Simulation summary

Q: What does r2SCAN give for a (110) slab of MgInAlTe₄ in No. 82 (remark: may be polar)?
A: The surface energy σ is 0.47 J m⁻².

Task: estimate the HSE06 result for Cu2CdO4 in I41/a.
Answer: calculated minimum direct band gap 1.76 eV

Q: What does PBE0 give for Zn₄Sn₃MoP₁₆O₄₈ in No. 1 (remark: the magnetic order is undecided)?
A: The largest atomic magnetic moment is 2.18 μB and the magnetization is 0.04 T.

Q: What does r2SCAN give for NaGe₂N₃ in No. 36?
A: The calculated minimum direct band gap is 3.23 eV.

Task: estimate the RPBE result for a (001) slab of CaRuSi₂ in No. 11.
Answer: energy of adsorption of NH₂ (GGA-RPBE) -0.42 eV, energy of adsorption of N₂ (GGA-RPBE) -0.09 eV and DFT-RPBE adsorption energy of NH₂ relative to that of N₂ -0.33 eV

Task: estimate the r2SCANh result for Hg15Cd16ZnO32 in C2/m.
Answer: calculated bandgap 1.80 eV

Q: What does r2SCANh give for Bi11Sc12AsO48 in C2?
A: The bandgap calculated with spin–orbit coupling (SOC) is 2.49 eV and the ρ is 6.91 g/cc.

Task: estimate the r2SCAN, with a core hole result for ZrSnO₄ in No. 13 (element: O).
Answer: mean O 1s BE (with core hole) 527.90 eV and largest O 1s core-level shift between any two sites 0.16 eV

Q: What does r2SCAN give for CaHf₂P₃ in No. 164?
A: The average volume per atom is 19.8 Å^3/atom.

Task: estimate the the study of a defect (r2SCAN+rVV10, along one configuration coordinate) result for Bi on Te's site in MgCd3Te4 in P-43m.
Answer: full width at half maximum of the defect emission at 300 K 0.30 eV and defect Huang-Rhys factor S 17.0

Q: What does the study of doping limits (r2SCAN, against HSE06's band edges) give for Cu₂InAlSe₄ in No. 82?
A: The upper limit of the Fermi level under n-type doping, measured down from the CBM is 0.38 eV and the p-type Fermi level limit above Ev is -0.13 eV.

Q: What does r2SCAN, harmonic give for TaW7 in P4/mmm?
A: The softest optical mode frequency at the Γ point (r2SCAN, negative for an unstable mode) is 131 1/cm, the highest Γ-point phonon frequency without LO-TO splitting (r2SCAN) is 222 1/cm, the min. cell-doubling phonon freq. (r2SCAN, imaginary as negative) is 70 1/cm, the r²SCAN minimum phonon frequency (negative if imaginary, otherwise set to 0) is 0 1/cm, the ω_max (r2SCAN) is 224 1/cm and the average phonon frequency (r2SCAN) is 165 1/cm.